DFT results

Calculations on a sheet of PbBi2Te4 with DFT (PBE) yield an IP of 5.45 eV. With DFT-LDA, we obtain for Al2 F9 In1 (P4/mmm) a hole conductivity effective mass (directional harmonic mean) of 2.776 m0.